Computed values

## 4H-carborundum in P63mc, magnesium–phosphorus complex (Mg_Si–P_Si), polytype 4H, defect charge -1, local symmetry C1
HSE06 at r2SCAN's lattice results
smallest bond length r(P–C) at the defect centre: 1.736 Å